| compound | system | theory | remark | result |
|---|---|---|---|---|
| a-SiO2/largely crystalline HfO2 stack with a dipole layer of 50% Ba/50% Yb oxide | - | r²SCAN | a learned potential made the glass | threshold shift -0.922 V; added thickness 2.783 Å; energy per cation from its crystalline oxide -0.804 eV |
| NaCl-type LuN(100)/orthorhombic ZnGeN2(010) stack | - | r2SCAN+rVV10 with HSE06 band edges | - | valence offset (film less substrate) 1.42 eV; conduction offset (film less substrate) -0.78 eV |
| YSb on a BP(110) substrate | - | r2SCAN with HSE06 band edges | this method failed a lab check: a barrier's change between two contacts on one III–V crystal; this method failed a lab check: a barrier's change between two nitrides or other such compounds on Si or Ge | electron barrier 1.33 eV; hole barrier 0.62 eV |
| Se substituting for N at the Pt(311)/GaN(10-10) interface | incorporated dose: 2.02x10^14 at/cm2 | HSE06 | a lone dopant may differ; an idealized interface; the same calculation in r2SCAN failed its lab check on Si and Ge | electron barrier 1.31 eV; hole barrier 1.88 eV |
| P42/mnm RuO2(100) on Im-3m W(110) | - | r2SCAN+rVV10 | - | work of separation 4.94 J/m²; shortest distance across 2.04 Å; contact potential 0.79 eV |
| R-3m Ti5Al2C3(0001) on I-42d AgAlS2(110) | - | r2SCAN+rVV10 | this method failed a lab check: work of separation | work of separation 2.84 J/m² |
| GaTe on HfNCl | - | HSE06 with r2SCAN's spin-orbit shift | - | theoretical lower sheet's gap 3.373 eV; theoretical upper sheet's gap 2.105 eV |
| R3m BaTiO3(11-20) on Ibam SiSe2(010) | - | r2SCAN+rVV10 | - | work of separation 0.28 J/m²; shortest distance across 2.83 Å; interface dipole 0.07 eV |
| Fe3Ga on 6H-SiC(0001) | - | r2SCAN with HSE06 band edges | this method failed its lab check | electron barrier 1.42 eV; hole barrier 1.49 eV |
| Ru2Si on a Si(110) substrate, with Zn segregation | - | r²SCAN | - | interface energy -0.17 J/m² |
| Pb(111)/Ca-terminated CaZrO3(010) (orthorhombic perovskite structure) interface | - | r2SCAN+rVV10 | - | spacing 2.87 Å |
| Hf5Si3 on GaAs(110) | - | r²SCAN | - | interface energy 0.35 J/m² |
| Pm-3m TaIr3(111) on R-3 ZnPdF6(01-12) | - | r2SCAN+rVV10 | - | shortest distance across 1.87 Å; interface dipole -2.22 eV |
| cubic ZnSe2(100)/tetragonal KN3(001) stack | - | r2SCAN+rVV10 | - | work of separation 0.44 J/m²; shortest distance across 2.24 Å; interface dipole 0.53 eV |
| 1L-BiOI/Al(111) interface | - | r2SCAN+rVV10 with HSE06 band edges | this method failed a lab check: a barrier's change between two contacts, against spectra | hole barrier 2.426 eV |
| TiSi on an O-terminated diamond(100) substrate | - | r²SCAN | - | interface energy -4.66 J/m² |
| hexagonal CaTa4O11(11-20)/trigonal CaMg2N2(0001) stack | - | r2SCAN+rVV10 | - | work of separation 2.10 J/m²; shortest distance across 1.92 Å; interface dipole 2.89 eV |
| junction between InAsSb (Sb content 87.5%) and InAlSb (In content 93.75%), strained to In0.9375Al0.0625Sb (001) | - | HSE06 + spin-orbit coupling | a layer has next to no gap | electron barrier from the first layer into the second 0.248 eV; hole barrier from the first layer into the second 0.008 eV; theoretical first layer's gap -0.063 eV; theoretical second layer's gap 0.193 eV |
| tetragonal TaTe4(100)/tetragonal Ti4O5(001) stack | - | r2SCAN+rVV10 | - | work of separation 1.05 J/m²; shortest distance across 2.77 Å; contact potential 2.77 eV |
| crystalline Ta3MoC4/amorphous ZrO2 interface, interfacial oxygen 4.5 nm⁻² | - | r²SCAN | a learned potential made the glass | work function of the parted electrode 6.710 eV |
| tetragonal Hf5Te4(110)/perovskite Ti3AlN(100) stack | - | r2SCAN+rVV10 | - | work of separation 1.70 J/m²; shortest distance across 2.69 Å; contact potential -0.65 eV |
| crystalline Nb3Zr/amorphous HfSiO4 interface, interfacial oxygen 4.5 nm⁻² | - | r²SCAN | a learned potential made the glass | work function of the parted electrode 4.151 eV; unrelaxed work of separation 1.744 J/m² |
| Pca21 ZrO2(100) on Im-3m Nb(100) | - | r2SCAN+rVV10 | an idealized interface; this method failed its lab check | inverse interface capacitance with frozen ions -2.0 m²/F; added equivalent oxide thickness with frozen ions -0.7 Å |
| orthorhombic Pt2Ge3(100)/ζ-Fe2N-type W2C(101) stack | - | r2SCAN+rVV10 | - | work of separation 3.98 J/m²; shortest distance across 2.18 Å; contact potential 0.36 eV |
| amorphous B0.8Ti0.2O1.16N0.29–GaN interface | - | r2SCAN with hybrid band edges | a learned potential made the glass; this method failed a lab check: barrier for electrons | electron barrier 2.255 eV |
| TiAl3-type NbGa3(001)/tetragonal Ba2ZrO4(001) stack | - | r2SCAN+rVV10 | this method failed a lab check: work of separation | work of separation 0.91 J/m² |
| B2 NdCd(100)/tetragonal WO3(001) stack | - | r2SCAN+rVV10 | this method failed a lab check: work of separation | work of separation 3.99 J/m² |
| crystalline Ti3WN4/amorphous ZrO2 interface, interfacial oxygen 7 nm⁻² | - | r²SCAN | a learned potential made the glass; this method failed its lab check | effective work function 4.962 eV |
| monoclinic V2Se9(110)/B3 BeTe(110) stack | - | r2SCAN+rVV10 | - | work of separation 0.33 J/m²; shortest distance across 2.20 Å; interface dipole -0.23 eV |
| AuSb2 on an AlGaAs2(110) substrate | - | r²SCAN | - | interface energy 0.73 J/m² |
| Mo substituting for Co at the CoSi2(001)/Si(001) interface with a half monolayer of Co | incorporated dose: 1.69x10^14 at/cm2 | HSE06 | another sort of site lies lower; a lone dopant may differ; an idealized interface; the same calculation in r2SCAN failed its lab check | shift of the electron barrier (doped less clean) -0.20 eV |
| Pt7Cu on a 3C-SiC(110) substrate | - | r²SCAN | - | interface energy 0.11 J/m² |